Simulation summary

hexagonal boron nitride, C-C pair (CN–CN), at the measured lattice, charge +1, spin 1/2, about C2v symmetry, nucleus: B with 2 N at 1.42 to 1.44 Å and 1 C at 1.54 Å, 1.54 Å from the atom with the most spin, mean of 2 alike | HSE06 (remark: in a test radical the isotropic part was over 25% off the all-electron value) | principal ¹¹B hyperfine value (smallest in size): -10.5 MHz | principal ¹¹B hyperfine value (middle in size): -12.4 MHz | principal ¹¹B hyperfine value (largest in size): -12.5 MHz | core-polarization part of the isotropic ¹¹B hyperfine coupling: 0.74 MHz
wurtzite GaN (P63mc), B on Ga's site next to Fe on Ga's site, charge +1, spin 3, about C1 symmetry, nucleus: B with 3 N at 1.52 to 1.53 Å, part of the defect, 3.16 Å from the atom with the most spin | HSE06 (remark: a state with opposed spins is lower; not HSE06's ground state; in a test radical the isotropic part was over 25% off the all-electron value) | principal ¹¹B hyperfine value (smallest in size): 0.33 MHz | principal ¹¹B hyperfine value (middle in size): 0.72 MHz | principal ¹¹B hyperfine value (largest in size): 2.35 MHz | core-polarization part of the isotropic ¹¹B hyperfine coupling: 0.03 MHz